Computed values

V_O in amorphous Ga-Zn-O (Ga:Zn = 2:1 at. ratio)
functional: HSE06
remark: a learned potential made the glass; not checked against measurements
standard deviation over samples of the long-range migration barrier from the deepest site (charge +2): 0.27 eV